DFT results

Compound, Symmetry, Case, measured, Functional, Remark, Result
orthorhombic Mo2Re, "Fmmm, orthorhombic", "(1 0 0)-oriented surface, 4.7 Å film", -, r²SCAN, doubtful: it includes the strain energy of another functional's geometry, surface formation energy 3.6 J m⁻²
cubic perovskite BiAlO3, Pm-3m, -, "BiAlO3 (perovskite, R3c): density 8.201 g/cm³ (from unit-cell volume)", r²SCAN, -, lattice parameter a 3.757 Å; mass density 8.891 g/cm³; average nearest-neighbor distance ⟨dNN⟩ 2.034 Å; average distance between Bi and its 12 nearest neighbours 2.657 Å